Calculated properties

| Formula | Symmetry | Case | Method | Average partial charge from Bader analysis of 4 arsenic atoms 2.6 Å away from the defect center [e] | Average partial charge from Bader analysis of 11 aluminum atoms 4.1 Å away from the defect center [e] |
|---|---|---|---|---|---|
| zinc-blende AlAs | F-43m | Sn on Al's site, charge +1 | r²SCAN | -1.57 | 1.99 |